Simulation summary

Si with 2×10¹³ cm⁻³ Al at +0.315% strain by effective-mass theory with HSE06 parameters and dopant level (remark: the next with an even envelope) => ΔE to the next level 22.9 meV